GGA-PBEsol gives W2MoRu [Fm-3m] a second-order elastic constant C44 of 125.4 GPa, a Poisson's ratio (Hill) of 0.353, a polycrystalline longitudinal sound velocity of 5.351 km/s, a transverse elastic wave velocity in the polycrystal of 2.547 km/s and a ΘD (elastic) of 345.4 K.
PET-OMat-S (machine-learned potential) predicts that ordered Ca2Sb0.5As0.5 [P4/mmm] has a second-order elastic constant C44 of 18.19 GPa, a Poisson's ratio (Hill) of 0.239, a polycrystalline longitudinal sound velocity of 4.587 km/s, a transverse elastic wave velocity in the polycrystal of 2.686 km/s and a ΘD (elastic) of 281.6 K.
PET-MAD-S 1.6 (machine-learned potential) predicts that In2GaAl2Sb5 [R3m] has a second-order elastic constant C44 of 20.82 GPa, a Poisson's ratio (Hill) of 0.282, a Vickers hardness predicted by an empirical model of 3.561 GPa, a polycrystalline longitudinal sound velocity of 3.918 km/s, a transverse elastic wave velocity in the polycrystal of 2.158 km/s and a ΘD (elastic) of 226.6 K.
r²SCAN gives MnNiGa [I4mm] (remark: doubtful) a second-order elastic constant C44 of 84.59 GPa, a Poisson's ratio (Hill) of 0.330, a polycrystalline longitudinal sound velocity of 4.883 km/s, a transverse elastic wave velocity in the polycrystal of 2.462 km/s and a ΘD (elastic) of 349.3 K.
PET-MAD-S 1.6 (machine-learned potential) gives Al2PBi [I-42d] a second-order elastic constant C44 of 44.22 GPa, a Poisson's ratio (Hill) of 0.263, a polycrystalline longitudinal sound velocity of 4.691 km/s, a transverse elastic wave velocity in the polycrystal of 2.660 km/s and a ΘD (elastic) of 298.5 K.
SevenNet-0 (machine-learned potential) gives SrNi3 [R-3m] a second-order elastic constant C44 of 8.23 GPa and a Poisson's ratio (Hill) of 0.317.
MACE-MPA-0 (machine-learned potential) predicts that Ba4SiP [P4/mmm] has a second-order elastic constant C44 of 7.47 GPa, a Poisson's ratio (Hill) of 0.329, a polycrystalline longitudinal sound velocity of 3.182 km/s, a transverse elastic wave velocity in the polycrystal of 1.606 km/s and a ΘD (elastic) of 157.3 K.
PET-OMat-S (machine-learned potential) predicts that VRuCo2 [P4/mmm] has a second-order elastic constant C44 of 184.6 GPa, a Poisson's ratio (Hill) of 0.257, a polycrystalline longitudinal sound velocity of 6.636 km/s, a transverse elastic wave velocity in the polycrystal of 3.796 km/s and a ΘD (elastic) of 551.4 K.
PET-OMAD-S (machine-learned potential) gives SrAgTeCl [P4/nmm] a second-order elastic constant C44 of 7.23 GPa, a Poisson's ratio (Hill) of 0.360, a polycrystalline longitudinal sound velocity of 3.054 km/s, a transverse elastic wave velocity in the polycrystal of 1.429 km/s and a ΘD (elastic) of 162.6 K.
GGA-PBEsol predicts that Ga2AlBAs4 [R3m] has a second-order elastic constant C44 of 42.00 GPa, a Poisson's ratio (Hill) of 0.254, a Vickers hardness predicted by an empirical model of 7.014 GPa, a polycrystalline longitudinal sound velocity of 5.384 km/s, a transverse elastic wave velocity in the polycrystal of 3.094 km/s and a ΘD (elastic) of 374.4 K.
GGA-PBEsol predicts that Hg3Be3Se4Te2 [P3m1] has a second-order elastic constant C44 of 21.79 GPa, a Poisson's ratio (Hill) of 0.327, a polycrystalline longitudinal sound velocity of 3.474 km/s, a transverse elastic wave velocity in the polycrystal of 1.760 km/s and a ΘD (elastic) of 203.0 K.
PET-MAD-S 1.6 (machine-learned potential) predicts that AgCd2AlS4 [I-42m] has a second-order elastic constant C44 of 26.15 GPa, a Poisson's ratio (Hill) of 0.365, a polycrystalline longitudinal sound velocity of 4.470 km/s, a transverse elastic wave velocity in the polycrystal of 2.060 km/s and a ΘD (elastic) of 242.1 K.
PET-OMAD-S (machine-learned potential) predicts that SnGe2STe2 [P3m1] has a second-order elastic constant C44 of 33.75 GPa, a Poisson's ratio (Hill) of 0.262, a polycrystalline longitudinal sound velocity of 3.426 km/s, a transverse elastic wave velocity in the polycrystal of 1.947 km/s and a ΘD (elastic) of 219.1 K.
PET-OMat-S (machine-learned potential) predicts that ZnSiN2 [I-42d] has a second-order elastic constant C44 of 163.5 GPa, a Poisson's ratio (Hill) of 0.248, a polycrystalline longitudinal sound velocity of 8.451 km/s, a transverse elastic wave velocity in the polycrystal of 4.893 km/s and a ΘD (elastic) of 737.8 K.
PET-OMat-S (machine-learned potential) predicts that InGaB2N4 [I-42m] has a second-order elastic constant C44 of 148.3 GPa, a Poisson's ratio (Hill) of 0.244, a Vickers hardness predicted by an empirical model of 20.31 GPa, a polycrystalline longitudinal sound velocity of 8.282 km/s, a transverse elastic wave velocity in the polycrystal of 4.817 km/s and a ΘD (elastic) of 754.2 K.
PET-MAD-S 1.6 (machine-learned potential) gives CuIn3P2Te2 [P-4m2] a second-order elastic constant C44 of 34.26 GPa, a Poisson's ratio (Hill) of 0.308, a polycrystalline longitudinal sound velocity of 4.040 km/s, a transverse elastic wave velocity in the polycrystal of 2.128 km/s and a ΘD (elastic) of 233.7 K.